Calculated properties

Crystal	Symmetry	Functional	Remark	Bulk over shear modulus	Longitudinal sound speed [km/s]	Transverse sound speed [km/s]	Mean sound speed [km/s]	Debye temperature [K]	Minimum lattice thermal conductivity [W/(m K)]
S6Sb2V3	#193	r²SCAN	metallic, and in good metals electrons carry most of the heat	1.91	4.58	2.54	2.83	310	0.73
MgPd8Ga2	C2/m	r²SCAN	metallic, and in good metals electrons carry most of the heat	3.72	4.50	2.00	2.26	273	0.78
As4BaIn2Sr2	#12	r²SCAN+rVV10	-	1.82	3.64	2.05	2.28	221	0.46
FeHf2PdSb2	#122	r²SCAN	-	2.01	4.74	2.59	2.89	318	0.76
Al2NbV	#123	r²SCAN	metallic, and in good metals electrons carry most of the heat	2.20	6.61	3.51	3.92	468	1.2
Ca4PdRh	#15	r²SCAN	metallic, and in good metals electrons carry most of the heat	2.34	3.91	2.04	2.28	225	0.49
Ag7Ca3Zn4	#12	r²SCAN	metallic, and in good metals electrons carry most of the heat	3.04	3.78	1.81	2.03	223	0.56
Ca2O5Se2Ti2	#12	r²SCAN	-	2.18	6.14	3.27	3.66	432	1.1
Hg2(H4TeO6)(H6TeO6)·2H2O	#2	r²SCAN+rVV10	-	1.89	2.86	1.59	1.77	243	0.71
La3ScY12	#123	r²SCAN	metallic, and in good metals electrons carry most of the heat	1.47	3.89	2.32	2.57	236	0.45
SeSiU	#139	r²SCAN	metallic, and in good metals electrons carry most of the heat	1.50	4.28	2.54	2.82	300	0.67
MnNi4Y	#216	r²SCAN	metallic, and in good metals electrons carry most of the heat	2.47	5.42	2.78	3.11	388	1.1